At the DFT-PBEsol level, the (001) surface of ScIrAl2 (space group Cmcm) (3.5 Å film) shows an electronic density of states near the Fermi level (within about 0.2 eV) of 0.842 states/eV per atom.

According to MGGAC, the (100) surface of Ta2VO6 (space group P42/mnm) (4.8 Å film) (remark: not the ground state) has a largest on-site spin moment of 2.543 μ_B.

According to r²SCAN-L, Cr₂Al₃ (space group #213) has an electronic density of states near the Fermi level (within about 0.4 eV) of 0.771 states/eV per atom.

According to DFT-PBEsol, a neutral vacancy on the vanadium sublattice (v(V)) in V₂MoGe₆ (space group #21) (supercell of 36 atoms) has an electronic density of states near the Fermi level (within about 0.4 eV) of 0.465 states/eV per atom.

At the DFT-HSE06 level, the (010) surface of Sr2ZnPBi (space group P21/m) (8.9 Å film) shows an average nearest-neighbor distance ⟨dNN⟩ of 2.598 angstrom, a separation of the film's two opposite outermost atomic planes of 7.020 angstrom and a minimum atomic pair distance r_min of 2.176 angstrom.

At the DFT-r2SCAN level, the (010) In₃Ga₂As₃Sb₂ surface (space group #44) (film thickness 8.7 Å) shows an electron affinity χ of 4.08 eV.

At the BEEF-vdW level, a neutral vacancy on the zirconium sublattice (V(Zr)) (site 3 of 3) in ZrTaC₂ (space group #156) (supercell of 36 atoms) shows an electronic density of states near the Fermi level (within about 0.4 eV) of 0.267 states/eV per atom.

At the DFT-HSE06 level, the (001) GeSi₂O₆ surface (space group #15) (film thickness 9.0 Å) shows a surface energy of 1.93 J m-2.

At the HSE06@PBE level, the (100) MgZn₂S₃ surface (space group #119) (film thickness 3.8 Å) shows an electron affinity χ of 3.00 eV.

According to DFT (LDA), Sr₂Ag₂In (space group #15) has an average volume per atom of 26.2 Å³ per atom.

At the r²SCAN+rVV10 level, the (10-11) Sr₆Pt₂Au surface (space group #162) (film thickness 9.5 Å) shows an electron work function of 2.70 eV.

According to EV93, the (100) LaPdGeN surface (space group #129) (film thickness 5.9 Å) has an electron work function of 2.62 eV.

According to DFT-r2SCAN, Nb5W3 (space group Cmmm) has a Debye temperature from elastic wave velocities of 252.6 K.

At the WC level, the (110) MgTaRu₂ surface (space group #225) (film thickness 8.8 Å) (remark: doubtful: it includes the strain energy of another functional's geometry) shows a surface energy of 2.50 J m-2.

According to DFT-r2SCAN, the (010) Ta₂W₂C₃Si surface (space group #12) (film thickness 7.7 Å) has an electronic density of states near the Fermi level (within about 0.2 eV) of 0.414 states/eV per atom.

At the HISS level, antimony incorporated on the germanium sublattice (Sb(Ge)) in Ni₅Ge₃ (space group #193) (1 of 12 replaced) shows an electronic density of states near the Fermi level (within about 0.4 eV) of 0.221 states/eV per atom.

At the r²SCAN+D3(BJ) level, ZrICl (space group #12) shows a lattice parameter a of 14.86 angstrom, a b of 3.573 angstrom, a lattice parameter c of 6.392 angstrom and a β (conventional cell) of 107.1 deg.

At the HSE12s level, Ta₃NbC (space group #12) shows an electronic density of states near the Fermi level (within about 0.2 eV) of 0.558 states/eV per atom.

At the r²SCAN+rVV10 level, a neutral native zirconium interstitial (Zrᵢ) in Zr₆MnIn₂ (space group #189) (supercell of 27 atoms) shows an electronic density of states near the Fermi level (within about 0.4 eV) of 0.928 states/eV per atom.

According to DFT-HSE06, indium incorporated on the lead sublattice (In(Pb)) in Rb₂PbTe₂ (space group #72) (1 of 6 replaced) has a lattice parameter a of 8.378 angstrom, a b of 14.75 angstrom, a lattice parameter c of 7.663 angstrom, a ⟨d⟩ from the doped site to its 4 NNs of 3.036 angstrom and a ΔV_atom/V_atom of -0.867 %.

At the DFT-r2SCAN level, MoFe₂Co₂ (space group #2) shows a lattice parameter a of 2.883 angstrom, a b of 4.810 angstrom, a lattice parameter c of 4.849 angstrom, a volumetric mass density of 8.823 g/cc, an average nearest-neighbor distance ⟨dNN⟩ of 2.473 angstrom and a mean interatomic distance between iron and its 14 nearest neighbouring atoms of 2.680 angstrom.

At the OFR2 level, the (110) ZrSnTe₄ surface (space group #74) (film thickness 14.0 Å) (remark: doubtful: it includes the strain energy of another functional's geometry) shows a surface energy of 0.26 J m-2.

At the DFT-HSE06 level, the (001) TaV₂Ge₆ surface (space group #21) (film thickness 13.2 Å) (remark: doubtful: it includes the strain energy of another functional's geometry) shows a surface energy of 1.25 J m-2.

At the DFT (LDA) level, the (001) surface of SnO2 (space group Fd-3m) (6.7 Å film) shows a computed electronic band gap of 1.16 eV. Experimentally, bulk SnO2 (phase not stated) has a band gap of 3.6 eV (bulk, approximate).